First-principles data

a single interstitial Ba atom in a-SiO₂ (charge state +2, averaged over the lowest-energy site in each cell) was studied in DFT (r2SCAN) (remark: this method missed its lab check; a learned potential made the glass), where its distance from Ba to its nearest atom equals 2.73 Å.
Within DFT (r2SCAN), a single interstitial Ba atom in a-Si₃N₄ (charge state +2, averaged over the lowest-energy site in each cell) (remark: this method missed its lab check; a learned potential made the glass; the guest binds to a flaw of the glass in some cells) is found to have a distance from Ba to its nearest atom of 2.54 Å.